Computed values

We ran r²SCAN on MgSbAsO6 (space group P-31c) and found that its constant-volume specific heat (Cv, 298 K) is 0.492 kJ/(kg K).
We ran r²SCAN on LiMgAl3H12 (space group P21/c) and found that its constant-volume specific heat (Cv, 298 K) is 1.70 kJ/(kg K).
We ran r²SCAN on cubic AuInZr (space group F-43m) and found that its constant-volume specific heat (Cv, 298 K) is 0.178 kJ/(kg K).
When orthorhombic C6H8BKN4 (space group Cmc21) is calculated with r2SCAN+rVV10, the constant-volume specific heat (Cv, 298 K) is 0.998 kJ/(kg K).
When orthorhombic GaNaO2 (space group Pna21) is calculated with r²SCAN, the constant-volume specific heat (Cv, 298 K) is 0.625 kJ/(kg K).
We ran r²SCAN on tetragonal BeCu2S4Si (space group I-42m) and found that its constant-volume specific heat (Cv, 298 K) is 0.572 kJ/(kg K).
We ran r2SCAN+rVV10 on monoclinic AuBaTe3Y (space group P21/m) and found that its constant-volume specific heat (Cv, 298 K) is 0.182 kJ/(kg K).
We ran r²SCAN on orthorhombic CrInMnS4 (space group Imma) and found that its constant-volume specific heat (Cv, 298 K) is 0.450 kJ/(kg K).